Computed values

| Crystal | System | Functional | Remark | ¹¹⁵In NMR quadrupolar coupling parameter C_Q [MHz] |
|---|---|---|---|---|
| In-Zn-O in the amorphous phase (In:Zn at. ratio 5:1) | In atom (bonded to 6 O at 2.06 to 2.30 Å), defect-free, melt-quenched sample 6 | LAK on r2SCAN geometries | such values missed their lab check, which had only other elements; a learned potential made the glass | -142 |
| amorphous oxide with a metal composition of In:Ga:Zn = 3:2:1 | In atom (bonded to 6 O; 3.47 Å from the defect) at interstitial H (charge -1; as a hydroxyl; nearest metals Ga at 2.6 Å, In at 2.7 Å, In at 2.8 Å, In at 3.0 Å and In at 3.4 Å) | HSE06 on r2SCAN geometries | such values missed their lab check, which had only other elements; a learned potential made the glass; it may ionize in a larger cell; metals trap two of the electrons, and in HSE06 such forms are almost never as stable as charge +1 | -244 |
| In-Ga-O in the amorphous phase (In:Ga at. ratio 2:1) | In atom (bonded to 6 O; 3.81 Å from the defect) at interstitial H (charge -1; as H on metal; nearest metals In at 1.8 Å, In at 2.0 Å, Ga at 2.4 Å, Ga at 3.3 Å and Ga at 3.6 Å) | HSE06 on r2SCAN geometries | such values missed their lab check, which had only other elements; a learned potential made the glass; usually not the lowest form at this charge | 199 |
| In-Zn-O in the amorphous phase (In:Zn at. ratio 2:1) | In atom (bonded to 6 O; 2.87 Å from the defect) at an O vacancy with one H 3.1 Å away (charge -1; as H on metal; the missing O was bonded to 3 In; the metals nearest to the vacant site are In at 1.5 Å, In at 2.1 Å, In at 2.4 Å, Zn at 2.4 Å and In at 3.6 Å) | HSE06 on r2SCAN geometries | such values missed their lab check, which had only other elements; a learned potential made the glass; it may ionize in a larger cell; metals trap two of the electrons, and in HSE06 such forms are almost never as stable as charge +1; includes a lasting rearrangement of the glass | -158 |
| amorphous oxide with a metal composition of In:Ga:Zn = 4:1:1 | In atom (bonded to 5 O at 2.09 to 2.32 Å), defect-free, melt-quenched sample 5 | LAK on r2SCAN geometries | such values missed their lab check, which had only other elements; a learned potential made the glass | -213 |
| In-Ga-O in the amorphous phase (In:Ga at. ratio 3:1) | In atom (bonded to 5 O and 1 H; to 5 O without the defect; 2.18 Å from the defect) at an O vacancy with one H 2.3 Å away (charge -1; as H on metal; the missing O was bonded to 3 In; the metals nearest to the vacant site are In at 1.3 Å, In at 2.0 Å, In at 2.5 Å, In at 3.7 Å and In at 3.8 Å) | HSE06 on r2SCAN geometries | such values missed their lab check, which had only other elements; a learned potential made the glass; the structure isn't a minimum in HSE06; it may ionize in a larger cell; metals trap two of the electrons, and in HSE06 such forms are almost never as stable as charge +1 | 171 |
| amorphous In2O3 | In atom (bonded to 5 O; to 6 O without the defect; 2.14 Å from the defect) at an O vacancy (charge +2; the missing O was bonded to 4 In; nearest metals In at 2.1 Å, In at 2.1 Å, In at 2.6 Å, In at 3.0 Å and In at 3.5 Å) | HSE06 on r2SCAN geometries | such values missed their lab check, which had only other elements; a learned potential made the glass | 224 |
| amorphous In-Ga-Zn oxide (In:Ga:Zn = 10:1:1) | In atom (bonded to 6 O at 2.09 to 2.34 Å), defect-free, quenched sample 5 | r2SCAN with semicore states | such values missed their lab check, which had only other elements; a learned potential made the glass | -174 |
| In-Ga-O in the amorphous phase (In:Ga at. ratio 1:1) | In atom (bonded to 5 O at 2.09 to 2.18 Å), defect-free, melt-quenched sample 6 | r2SCAN with semicore states | such values missed their lab check, which had only other elements; a learned potential made the glass | -134 |
| In-Ga-O in the amorphous phase (In:Ga at. ratio 1:2) | In atom (bonded to 6 O; to 7 O without the defect; 2.32 Å from the defect) at an O vacancy (charge 0; the missing O was bonded to 3 In and 1 Ga; nearest metals In at 1.7 Å, Ga at 2.1 Å, In at 2.3 Å, In at 2.4 Å and Ga at 3.0 Å) | LAK on r2SCAN geometries | such values missed their lab check, which had only other elements; a learned potential made the glass | 122 |